First-principles data

[DFT-r2SCAN] Ti3GaC [Cmcm]: formation energy from the elements = -0.8 eV atom⁻¹
[r²SCAN+rVV10] RuTi4 [I4/m]: formation energy from the elements = -0.3 eV atom⁻¹
[RPA@r²SCAN] VYN2 [R-3m]: formation energy from the elements = -1.3 eV atom⁻¹
[vdW-DF2] YAgTe2 [R3m]: formation energy from the elements = -0.8 eV atom⁻¹
[MACE-MPA-0 (machine-learned potential)] TaNi2Si2 [I4/mmm]: formation energy from the elements = -0.5 eV atom⁻¹
[DFT-r2SCAN] ZnIrBa2N [P4/mmm]: formation energy from the elements = -0.5 eV atom⁻¹
[revTPSS] CaSrO2 [P4/nmm], superlattice, 4/4 stacking: formation energy from the elements = -2.9 eV atom⁻¹
[DFT-r2SCAN] Ba4SSe3 [Cmmm]: formation energy from the elements = -2.4 eV atom⁻¹
[r²SCAN+SOC] Ru5Ge [P2/m]: formation energy from the elements = 0.1 eV atom⁻¹
[r²SCAN+SOC] Al2In2SbAs3 [Cm]: formation energy from the elements = -0.4 eV atom⁻¹
[r²SCAN+SOC] Ag4H3F [I4/mmm]: formation energy from the elements = 0.0 eV atom⁻¹
[DFT-PBEsol] Al2InNAs2 [Cm]: formation energy from the elements = -0.4 eV atom⁻¹
[PET-OMat-S (machine-learned potential)] AlMgPSe [R3m]: formation energy from the elements = -0.9 eV atom⁻¹
[DFT-r2SCAN] Nb3CrRu4 [Im-3m]: formation energy from the elements = -0.2 eV atom⁻¹
[BEEF-vdW] Ti2GeSi3 [Pmm2]: formation energy from the elements = -0.3 eV atom⁻¹
[vdW-DF3-opt2] Ti3TaGe2 [I4mm]: formation energy from the elements = -0.5 eV atom⁻¹
[r²SCAN+D3(BJ)] Ge2N2O [Cmc21]: formation energy from the elements = -0.7 eV atom⁻¹
[DFT-PBEsol] AgCu5 [F-43m]: formation energy from the elements = 0.1 eV atom⁻¹
[DFT (LDA)] high-temperature BaSiO3 (remark: doubtful: it includes the strain energy of another functional's geometry): formation energy from the elements = -3.2 eV atom⁻¹ [measured: formation enthalpy = -388.7 kcal/mol (298 K)]
[DFT-HSE06] Sb2Se3 [Fdd2]: formation energy from the elements = -0.2 eV atom⁻¹ [measured: Sb2Se3 (phase not stated): formation enthalpy = -133 kJ/mol, or -0.2757 eV/atom (298.15 K, derived from enthalpy of mixing at 935 K, liquid mixing calorimetry)]
[rev-vdW-DF2] ZnPd2Au [I4/mmm] (remark: doubtful: it includes the strain energy of another functional's geometry): formation energy from the elements = -0.3 eV atom⁻¹
[MACE-MPA-0 (machine-learned potential)] ScBN2 [R3m]: formation energy from the elements = -0.8 eV atom⁻¹
[rVV10] Ge13C [I-4m2] (remark: doubtful: it includes the strain energy of another functional's geometry): formation energy from the elements = 0.2 eV atom⁻¹
[PET-OMat-S (machine-learned potential)] PdNi2Ir3Sc6 [Cmmm]: formation energy from the elements = -0.8 eV atom⁻¹